Relaxed structures from a DFT study of AlH(CH3)Cl adsorbed on Al-terminated NiAl(100)

They can include metastable forms and reference structures, such as a clean host or a free molecule. Learned potentials proposed many of the starting structures, and made any amorphous part.

A slab (Al49CClH4Ni36), relaxed in rev-vdW-DF2 with the first 48 atoms held:
91
Lattice="10.3862 0 0 -3.9947 9.5872 0 0 0 27.5" pbc="T T F"
Al 1.997 0.4 6
Al 5.992 1.198 6
Al -0.399 1.997 6
Al 3.595 2.796 6
Al 7.59 3.595 6
Al 1.198 4.394 6
Al 5.193 5.193 6
Al -1.198 5.992 6
Al 2.796 6.791 6
Al 6.791 7.59 6
Al 0.399 8.389 6
Al 4.394 9.188 6
Ni 0 0 7.44
Ni 3.995 0.799 7.44
Ni 7.989 1.598 7.44
Ni 1.598 2.397 7.44
Ni 5.593 3.196 7.44
Ni -0.799 3.995 7.44
Ni 3.196 4.794 7.44
Ni 7.19 5.593 7.44
Ni 0.799 6.392 7.44
Ni 4.794 7.19 7.44
Ni -1.598 7.989 7.44
Ni 2.397 8.788 7.44
Al 1.997 0.4 8.881
Al 5.992 1.198 8.881
Al -0.399 1.997 8.881
Al 3.595 2.796 8.881
Al 7.59 3.595 8.881
Al 1.198 4.394 8.881
Al 5.193 5.193 8.881
Al -1.198 5.992 8.881
Al 2.796 6.791 8.881
Al 6.791 7.59 8.881
Al 0.399 8.389 8.881
Al 4.394 9.188 8.881
Ni 0 0 10.321
Ni 3.995 0.799 10.321
Ni 7.989 1.598 10.321
Ni 1.598 2.397 10.321
Ni 5.593 3.196 10.321
Ni -0.799 3.995 10.321
Ni 3.196 4.794 10.321
Ni 7.19 5.593 10.321
Ni 0.799 6.392 10.321
Ni 4.794 7.19 10.321
Ni -1.598 7.989 10.321
Ni 2.397 8.788 10.321
Al -1.2 5.999 11.748
Al 6.783 7.599 11.747
Al 2.001 0.402 11.773
Al 6.014 1.2 11.774
Al -0.416 1.991 11.786
Al 3.6 2.809 11.757
Al 7.575 3.577 11.774
Al 1.195 4.384 11.76
Al 5.189 5.178 11.762
Al 2.798 6.799 11.774
Al 0.41 8.387 11.752
Al 4.402 9.2 11.788
Ni 4.016 0.825 13.213
Ni 1.614 2.369 13.225
Ni -0.839 4.02 13.2
Ni 7.191 5.604 13.183
Ni 0.793 6.364 13.211
Ni 4.816 7.172 13.196
Ni -1.617 7.998 13.194
Ni 0.046 0.006 13.284
Ni 5.577 3.167 13.316
Ni 3.175 4.807 13.268
Ni 2.395 8.806 13.303
Ni 7.985 1.59 13.369
Al 0.361 8.349 14.54
Al -0.368 2.033 14.629
Al 3.55 2.829 14.604
Al 7.586 3.643 14.614
Al 1.147 4.386 14.59
Al 5.21 5.209 14.592
Al -1.217 6.012 14.603
Al 2.799 6.792 14.622
Al 6.798 7.567 14.604
Al 4.443 9.137 14.614
Al 2.03 0.351 14.723
Al 5.974 1.179 14.662
H 3.481 2.802 16.303
Al 3.175 1.161 16.908
Cl 5.578 0.928 16.957
C 2.728 1.332 18.81
H 1.691 1.68 18.93
H 2.813 0.359 19.318
H 3.394 2.043 19.321

A slab (Al49CClH4Ni36), relaxed in rev-vdW-DF2 with the first 48 atoms held:
91
Lattice="10.3862 0 0 -3.9947 9.5872 0 0 0 27.5" pbc="T T F"
Al 1.997 0.4 6
Al 5.992 1.198 6
Al -0.399 1.997 6
Al 3.595 2.796 6
Al 7.59 3.595 6
Al 1.198 4.394 6
Al 5.193 5.193 6
Al -1.198 5.992 6
Al 2.796 6.791 6
Al 6.791 7.59 6
Al 0.399 8.389 6
Al 4.394 9.188 6
Ni 0 0 7.44
Ni 3.995 0.799 7.44
Ni 7.989 1.598 7.44
Ni 1.598 2.397 7.44
Ni 5.593 3.196 7.44
Ni -0.799 3.995 7.44
Ni 3.196 4.794 7.44
Ni 7.19 5.593 7.44
Ni 0.799 6.392 7.44
Ni 4.794 7.19 7.44
Ni -1.598 7.989 7.44
Ni 2.397 8.788 7.44
Al 1.997 0.4 8.881
Al 5.992 1.198 8.881
Al -0.399 1.997 8.881
Al 3.595 2.796 8.881
Al 7.59 3.595 8.881
Al 1.198 4.394 8.881
Al 5.193 5.193 8.881
Al -1.198 5.992 8.881
Al 2.796 6.791 8.881
Al 6.791 7.59 8.881
Al 0.399 8.389 8.881
Al 4.394 9.188 8.881
Ni 0 0 10.321
Ni 3.995 0.799 10.321
Ni 7.989 1.598 10.321
Ni 1.598 2.397 10.321
Ni 5.593 3.196 10.321
Ni -0.799 3.995 10.321
Ni 3.196 4.794 10.321
Ni 7.19 5.593 10.321
Ni 0.799 6.392 10.321
Ni 4.794 7.19 10.321
Ni -1.598 7.989 10.321
Ni 2.397 8.788 10.321
Al -0.391 1.989 11.747
Al 7.592 3.589 11.747
Al 1.989 0.388 11.787
Al 5.982 1.2 11.752
Al 3.594 2.789 11.774
Al 1.203 4.41 11.762
Al 5.197 5.204 11.761
Al -1.183 6.011 11.774
Al 2.792 6.778 11.757
Al 6.808 7.596 11.786
Al 0.377 8.387 11.774
Al 4.391 9.185 11.773
Ni 8.008 1.59 13.193
Ni 1.575 2.416 13.196
Ni 5.598 3.223 13.211
Ni -0.8 3.984 13.182
Ni 7.23 5.568 13.2
Ni 4.777 7.219 13.226
Ni 2.375 8.762 13.213
Ni 3.997 0.781 13.303
Ni 3.216 4.781 13.269
Ni 0.815 6.42 13.316
Ni 6.345 9.581 13.284
Ni -1.594 7.998 13.369
Al 6.031 1.238 14.54
Al 1.949 0.45 14.614
Al -0.407 2.021 14.604
Al 3.593 2.795 14.622
Al 7.609 3.575 14.603
Al 1.181 4.378 14.592
Al 5.245 5.202 14.59
Al -1.195 5.944 14.614
Al 2.842 6.759 14.606
Al 6.76 7.555 14.629
Al 0.416 8.408 14.661
Al 4.362 9.237 14.722
H 2.909 6.791 16.305
Al 3.212 8.435 16.907
Cl 0.809 8.661 16.956
C 3.658 8.282 18.811
H 4.702 7.956 18.936
H 3.004 7.561 19.325
H 3.551 9.257 19.311

A slab (Al49CClH4Ni36), relaxed in rev-vdW-DF2 with the first 48 atoms held:
91
Lattice="10.3862 0 0 -3.9947 9.5872 0 0 0 27.5" pbc="T T F"
Al 1.997 0.4 6
Al 5.992 1.198 6
Al -0.399 1.997 6
Al 3.595 2.796 6
Al 7.59 3.595 6
Al 1.198 4.394 6
Al 5.193 5.193 6
Al -1.198 5.992 6
Al 2.796 6.791 6
Al 6.791 7.59 6
Al 0.399 8.389 6
Al 4.394 9.188 6
Ni 0 0 7.44
Ni 3.995 0.799 7.44
Ni 7.989 1.598 7.44
Ni 1.598 2.397 7.44
Ni 5.593 3.196 7.44
Ni -0.799 3.995 7.44
Ni 3.196 4.794 7.44
Ni 7.19 5.593 7.44
Ni 0.799 6.392 7.44
Ni 4.794 7.19 7.44
Ni -1.598 7.989 7.44
Ni 2.397 8.788 7.44
Al 1.997 0.4 8.881
Al 5.992 1.198 8.881
Al -0.399 1.997 8.881
Al 3.595 2.796 8.881
Al 7.59 3.595 8.881
Al 1.198 4.394 8.881
Al 5.193 5.193 8.881
Al -1.198 5.992 8.881
Al 2.796 6.791 8.881
Al 6.791 7.59 8.881
Al 0.399 8.389 8.881
Al 4.394 9.188 8.881
Ni 0 0 10.321
Ni 3.995 0.799 10.321
Ni 7.989 1.598 10.321
Ni 1.598 2.397 10.321
Ni 5.593 3.196 10.321
Ni -0.799 3.995 10.321
Ni 3.196 4.794 10.321
Ni 7.19 5.593 10.321
Ni 0.799 6.392 10.321
Ni 4.794 7.19 10.321
Ni -1.598 7.989 10.321
Ni 2.397 8.788 10.321
Al 1.988 0.382 11.762
Al 5.992 1.196 11.751
Al -0.4 2.008 11.753
Al 3.597 2.813 11.77
Al 7.592 3.611 11.761
Al 1.207 4.393 11.755
Al 5.215 5.205 11.79
Al -1.202 5.993 11.763
Al 2.805 6.78 11.767
Al 6.777 7.581 11.793
Al 0.386 8.39 11.777
Al 4.392 9.173 11.762
Ni 10.347 0.022 13.231
Ni 3.991 0.821 13.216
Ni 7.993 1.602 13.167
Ni 1.598 2.361 13.196
Ni 5.609 3.179 13.216
Ni 0.798 6.4 13.236
Ni 2.384 8.758 13.208
Ni -0.803 4.021 13.269
Ni 3.247 4.826 13.301
Ni 7.256 5.591 13.323
Ni 4.743 7.188 13.329
Ni -1.609 7.961 13.287
Al 1.231 4.346 14.516
Al 1.974 0.402 14.602
Al 6.013 1.186 14.594
Al -0.411 2.013 14.604
Al 3.604 2.784 14.616
Al 7.59 3.545 14.604
Al 5.252 5.17 14.634
Al 6.76 7.621 14.619
Al 4.353 9.233 14.608
Al -1.141 6.001 14.668
Al 2.735 6.8 14.682
Al 0.373 8.487 14.652
H 2.472 6.738 16.382
Al 0.971 7.604 16.937
Cl -0.715 5.886 16.986
C 1.358 7.986 18.82
H 2.216 8.67 18.906
H 0.494 8.464 19.305
H 1.597 7.068 19.377

A slab (Al49CClH4Ni36), relaxed in rev-vdW-DF2 with the first 48 atoms held:
91
Lattice="10.3862 0 0 -3.9947 9.5872 0 0 0 27.5" pbc="T T F"
Al 1.997 0.4 6
Al 5.992 1.198 6
Al -0.399 1.997 6
Al 3.595 2.796 6
Al 7.59 3.595 6
Al 1.198 4.394 6
Al 5.193 5.193 6
Al -1.198 5.992 6
Al 2.796 6.791 6
Al 6.791 7.59 6
Al 0.399 8.389 6
Al 4.394 9.188 6
Ni 0 0 7.44
Ni 3.995 0.799 7.44
Ni 7.989 1.598 7.44
Ni 1.598 2.397 7.44
Ni 5.593 3.196 7.44
Ni -0.799 3.995 7.44
Ni 3.196 4.794 7.44
Ni 7.19 5.593 7.44
Ni 0.799 6.392 7.44
Ni 4.794 7.19 7.44
Ni -1.598 7.989 7.44
Ni 2.397 8.788 7.44
Al 1.997 0.4 8.881
Al 5.992 1.198 8.881
Al -0.399 1.997 8.881
Al 3.595 2.796 8.881
Al 7.59 3.595 8.881
Al 1.198 4.394 8.881
Al 5.193 5.193 8.881
Al -1.198 5.992 8.881
Al 2.796 6.791 8.881
Al 6.791 7.59 8.881
Al 0.399 8.389 8.881
Al 4.394 9.188 8.881
Ni 0 0 10.321
Ni 3.995 0.799 10.321
Ni 7.989 1.598 10.321
Ni 1.598 2.397 10.321
Ni 5.593 3.196 10.321
Ni -0.799 3.995 10.321
Ni 3.196 4.794 10.321
Ni 7.19 5.593 10.321
Ni 0.799 6.392 10.321
Ni 4.794 7.19 10.321
Ni -1.598 7.989 10.321
Ni 2.397 8.788 10.321
Al -1.2 5.999 11.748
Al 6.783 7.599 11.747
Al 2.001 0.402 11.773
Al 6.014 1.2 11.774
Al -0.416 1.991 11.786
Al 3.6 2.809 11.757
Al 7.575 3.577 11.774
Al 1.195 4.384 11.761
Al 5.189 5.178 11.762
Al 2.798 6.799 11.774
Al 0.41 8.388 11.752
Al 4.402 9.2 11.788
Ni 4.016 0.826 13.213
Ni 1.614 2.369 13.225
Ni -0.839 4.02 13.2
Ni 7.191 5.604 13.182
Ni 0.793 6.365 13.211
Ni 4.817 7.172 13.196
Ni -1.617 7.998 13.193
Ni 0.046 0.006 13.284
Ni 5.576 3.168 13.316
Ni 3.175 4.807 13.268
Ni 2.395 8.807 13.303
Ni 7.985 1.59 13.369
Al 0.36 8.349 14.54
Al -0.368 2.032 14.629
Al 3.55 2.829 14.605
Al 7.586 3.643 14.614
Al 1.147 4.386 14.59
Al 5.21 5.209 14.592
Al -1.217 6.012 14.603
Al 2.799 6.792 14.622
Al 6.799 7.566 14.604
Al 4.443 9.137 14.614
Al 2.03 0.351 14.723
Al 5.975 1.179 14.662
H 3.482 2.8 16.304
Al 3.178 1.157 16.908
Cl 5.581 0.928 16.956
C 2.736 1.316 18.812
H 1.684 1.611 18.94
H 2.875 0.35 19.322
H 3.37 2.061 19.315

A slab (Al49CClH4Ni36), relaxed in rev-vdW-DF2 with the first 48 atoms held:
91
Lattice="10.3862 0 0 -3.9947 9.5872 0 0 0 27.5" pbc="T T F"
Al 1.997 0.4 6
Al 5.992 1.198 6
Al -0.399 1.997 6
Al 3.595 2.796 6
Al 7.59 3.595 6
Al 1.198 4.394 6
Al 5.193 5.193 6
Al -1.198 5.992 6
Al 2.796 6.791 6
Al 6.791 7.59 6
Al 0.399 8.389 6
Al 4.394 9.188 6
Ni 0 0 7.44
Ni 3.995 0.799 7.44
Ni 7.989 1.598 7.44
Ni 1.598 2.397 7.44
Ni 5.593 3.196 7.44
Ni -0.799 3.995 7.44
Ni 3.196 4.794 7.44
Ni 7.19 5.593 7.44
Ni 0.799 6.392 7.44
Ni 4.794 7.19 7.44
Ni -1.598 7.989 7.44
Ni 2.397 8.788 7.44
Al 1.997 0.4 8.881
Al 5.992 1.198 8.881
Al -0.399 1.997 8.881
Al 3.595 2.796 8.881
Al 7.59 3.595 8.881
Al 1.198 4.394 8.881
Al 5.193 5.193 8.881
Al -1.198 5.992 8.881
Al 2.796 6.791 8.881
Al 6.791 7.59 8.881
Al 0.399 8.389 8.881
Al 4.394 9.188 8.881
Ni 0 0 10.321
Ni 3.995 0.799 10.321
Ni 7.989 1.598 10.321
Ni 1.598 2.397 10.321
Ni 5.593 3.196 10.321
Ni -0.799 3.995 10.321
Ni 3.196 4.794 10.321
Ni 7.19 5.593 10.321
Ni 0.799 6.392 10.321
Ni 4.794 7.19 10.321
Ni -1.598 7.989 10.321
Ni 2.397 8.788 10.321
Al 2.006 0.397 11.797
Al 5.983 1.192 11.783
Al -0.407 1.989 11.759
Al 3.576 2.778 11.759
Al 7.577 3.588 11.767
Al 1.193 4.385 11.751
Al 5.196 5.201 11.754
Al -1.186 5.994 11.769
Al 2.814 6.809 11.758
Al 6.8 7.595 11.755
Al 0.411 8.4 11.78
Al 4.386 9.198 11.795
Ni 5.518 3.199 13.213
Ni -0.804 3.964 13.238
Ni 3.195 4.793 13.173
Ni 7.192 5.603 13.228
Ni 0.869 6.396 13.204
Ni 4.83 7.232 13.235
Ni -3.992 9.58 13.207
Ni 3.98 0.79 13.303
Ni 8.013 1.593 13.278
Ni 1.547 2.367 13.259
Ni -1.61 8 13.257
Ni 2.421 8.797 13.307
Al 6.001 1.229 14.613
Al 3.542 2.805 14.605
Al 7.536 3.62 14.575
Al 1.222 4.41 14.56
Al 5.162 5.19 14.574
Al -1.149 5.967 14.575
Al 2.85 6.78 14.61
Al 6.812 7.545 14.623
Al 0.392 8.356 14.614
Al -0.413 2.011 14.664
Al 1.988 0.397 14.78
Al 4.409 9.192 14.783
H 6.782 7.609 16.272
Al 6.431 9.41 16.645
Cl -0.477 2.425 16.88
C 6.482 9.178 18.602
H 6.682 8.132 18.872
H 0.876 0.226 19.038
H 5.52 9.478 19.043
